Calculated properties

* Pt2La2Ge3 (space group No. 11), Y substituting for La (Y(La)) (9-fold site), 1 out of 8: DFT-r2SCAN substitution energy E_sub 0.5 eV
* Cs8K2Cu2O4TeS (space group I4/mmm): DFT-HSE06 crystallographic density Dx 3.913 g/cm^3, mean NN distance 2.650 angstrom, lattice parameter a 8.462 angstrom, c lattice constant 17.68 angstrom, Te–neighbour distance averaged over the 12 closest atoms 3.993 angstrom, S–neighbour distance averaged over the 12 closest atoms 3.860 angstrom
* La2PtAl6Si4 (space group R-3m), (10-11) surface, 10.8 Å film: DFT-r2SCAN DOS within ~0.2 eV of EF 0.280 states/eV per atom
* SnIn2CaTe4 (space group No. 10): optB86b-vdW DOS within ~0.4 eV of EF 0.455 states/eV per atom
* Al4NiCoIr2 (space group No. 123), Ag substituting for Ni (Ag(Ni)), 1 out of 4: BLYP (remark: doubtful: it includes the strain energy of another functional's geometry) substitution energy E_sub 1.5 eV
* Al2GaLa5 (space group No. 140), neutral vacancy on the La sublattice (V(La)) (6-fold site), cell size N_atoms = 32: vdW-DF2 DOS within ~0.4 eV of EF 1.102 states/eV per atom
* Al5Cr (space group No. 15): DFT-PBEsol lattice parameter a 8.370 angstrom, cell length b 4.832 angstrom, c lattice constant 9.016 angstrom
* Ir4Co (space group I4/m): DFT (LDA) DOS within ~0.2 eV of EF 1.210 states/eV per atom, spin polarisation of the electronic states near the Fermi level 3.36 %, max. atomic spin moment ms 0.565 μB
* SnRh2Y (space group No. 194), (10-10)-oriented surface, 7.7 Å thick film: r2SCAN+D3(BJ) surface formation energy 2.0 J m-2
* MgVSiO5 (space group Cc): DFT-HSE06 calculated HOMO-LUMO energy gap ΔEHL 2.950 eV, max. atomic spin moment ms 0.809 μB
* IrScBaO6 (space group No. 149), (11-20)-oriented surface, 5.3 Å thick film: DFT-PBEsol surface formation energy 0.7 J m-2
* Ga4CaO7 (space group No. 15), Ru substituting for Ga (Ru(Ga)) (site 2 of 2), 1 out of 16: DFT-PBEsol total magnetization of the cell 1 μB
* MgIr4 (space group I4/m): r2SCAN+rVV10 formation energy -0.1 eV/atom
* Ru2MgGe2 (space group No. 139), Ag substituting for Ru (Ag(Ru)), 1 out of 10: DFT-PBEsol DOS within ~0.4 eV of EF 0.412 states/eV per atom
* NiZrGe (space group No. 62), (001)-oriented surface, 14.6 Å thick film: DFT-PBEsol calculated energy band gap 0.0 eV
* La2Cs2SSe3 (space group No. 156): DFT-HSE06 calculated maximum gap around the Fermi energy 2.995 eV, calculated HOMO-LUMO energy gap ΔEHL 2.995 eV